First-principles data

Within r2SCAN meta-GGA, Ag4AuSn (C2) is found to have a mean separation ⟨d⟩ between gold and its 12 closest neighbors of 2.956 Å and a mean separation ⟨d⟩ between silver and its 12 closest neighbors of 2.956 Å.